Computed values

We ran r²SCAN on CuSi₂ (Fm-3m, no. 225) (remark: without LO-TO splitting) and found that its top zone-centre optical mode is 237 cm⁻¹. We ran r²SCAN on Ni3FeAl4 (P4/mmm) and found that its average volume per atom is 11.7 Å^3/atom. When ordered LiInS₁.₅Se₀.₅ (C2, no. 5) is calculated with r2SCANh, the computed E_g (direct) is 3.122 eV. When PtTiGa (P6₃/mmc, no. 194) is calculated with r²SCAN, the D_calc is 11.29 g cm⁻³, the average nearest-neighbor distance is 2.607 Å, the lattice parameter a is 4.465 Å, the c-axis length is 5.330 Å and the mean distance d_avg of the 3 nearest atoms from the Ti site is 2.578 Å. We ran BEEF-vdW on HfZrVNi (P4mm, no. 99) (remark: doubtful) and found that its average volume per atom is 17.2 Å^3/atom. We ran HISS on SrCuFeB₂ (I-4m2, no. 119) and found that its magnetization M is 0.48 μB per atom. We ran r²SCAN on InGa₃As₃N (Pm, no. 6) (+3.6% [001] uniaxial strain, lateral dimensions fixed) and found that its lowest optical-branch frequency at the BZ center (negative for an imaginary mode) is 60.64 cm⁻¹. When Pd₄Ni (Immm, no. 71) (fixed Rh₄Ni cell) is calculated with MACE-MPA-0 (machine-learned potential), the lowest optical-branch frequency at the BZ center (negative for an imaginary mode) is 79.29 cm⁻¹. When Mn₂FePb (P4/mmm, no. 123) is calculated with r²SCAN (remark: doubtful; without LO-TO splitting), the top zone-centre optical mode is 212 cm⁻¹. When Ta2WMo3 (Amm2) is calculated with EAM (force field), the bulk modulus is 251 GPa. We ran GGA-PBEsol on Mg₄LaY (F-43m, no. 216) and found that its DOS within ~0.2 eV of E_F is 1.071 states/eV per atom, its intraband plasma frequency ω_p (isotropic average) is 3.404 eV and its orientation-averaged ρλ product is 14.08 10⁻¹⁶ Ω m². We ran SevenNet-l3i5 (machine-learned potential) on MgNiP (P-6m2, no. 187) and found that its average volume per atom is 14.8 Å^3/atom. When B1 CdSe (pressure: 1 GPa) is calculated with LDA, the DOS within ~0.2 eV of E_F is 0.313 states/eV per atom and the average Fermi velocity is 4.631 10⁵ m/s. We ran TM on Sr₃VPO₈ (R3m, no. 160) and found that its formation energy per atom is -2.98 eV atom⁻¹. When ordered AgSe₀.₅S₀.₅ (Cm, no. 8) is calculated with HSE (remark: doubtful: it relaxed to a cell whose proportions differ from the given one's by over 8%), the DOS within ~0.4 eV of E_F is 0.166 states/eV per atom, the ω_max(Γ) of the simulation cell is 298.3 cm⁻¹ and the mixing enthalpy with respect to C2/m AgSe and C2/m AgS is 2.559 meV per atom. We ran TPSS on Sc2RuNi (Fm-3m) and found that its DOS within ~0.2 eV of E_F is 0.437 states/eV per atom and its average Fermi velocity is 4.329 10⁵ m/s.